- trigonal RuMo2TiN4 in P-3m1, no. 164: GGA-PBEsol (remark: without LO-TO splitting) top zone-centre optical mode 573 1/cm
- tetragonal Ga2Mg4N in I41/amd, no. 141: GGA-PBEsol (remark: without LO-TO splitting) top zone-centre optical mode 532 1/cm
- tetragonal Ni2Zr2Sb in P4/mbm, no. 127: GGA-PBEsol (remark: without LO-TO splitting) top zone-centre optical mode 268 1/cm
- hexagonal Sn8Co in P-62m, no. 189: PET-OMat-S (machine-learned potential) (remark: without LO-TO splitting) top zone-centre optical mode 181 1/cm
- orthorhombic AlPt3Fe2 in Cmmm, no. 65: PET-OMat-S (machine-learned potential) (remark: without LO-TO splitting) top zone-centre optical mode 320 1/cm
- CaAu2AgZn2 in P-3m1: GGA-PBEsol (remark: without LO-TO splitting) top zone-centre optical mode 199 1/cm
- orthorhombic Ta2ZrC in Cmmm, no. 65: GGA-PBEsol (remark: without LO-TO splitting) top zone-centre optical mode 748 1/cm
- hexagonal YH2Cl in P6/mmm, no. 191: PET-MAD-S 1.6 (machine-learned potential) (remark: without LO-TO splitting) top zone-centre optical mode 1324 1/cm
- trigonal TiCsO6I in P312, no. 149: SevenNet-l3i5 (machine-learned potential) (remark: without LO-TO splitting) top zone-centre optical mode 675 1/cm
- hexagonal PtHfGe in P-62m, no. 189: PET-OMat-S (machine-learned potential) (remark: without LO-TO splitting) top zone-centre optical mode 241 1/cm
- tetragonal NiIr8 in I4/mmm, no. 139: SevenNet-0 (machine-learned potential) (remark: without LO-TO splitting) top zone-centre optical mode 171 1/cm
- tetragonal InMgCa in P4/nmm, no. 129: GGA-PBEsol (remark: without LO-TO splitting) top zone-centre optical mode 236 1/cm